Calculated properties

TASK on r²SCAN+rVV10 geometries run on a shorted capacitor of polar (Pca21) Hf0.5Zr0.5O2 (001) between N-ended TiN(111) electrodes, 8 cation planes thick, ordered alloy, rock-salt TiN strained to fit the film, abrupt single-domain model, polarization counted from cubic fluorite, with 1/2 H added for each outermost cation at its top interface, polarized toward the top interface (remark: the same calculation in HSE06 missed its lab check; an electrode reconstructed) finished: electron barrier (interface that the polarization points away from) = 3.09 eV, electron barrier (interface that the polarization points toward) = 4.39 eV, hole barrier (interface that the polarization points away from) = 2.29 eV, hole barrier (interface that the polarization points toward) = 0.98 eV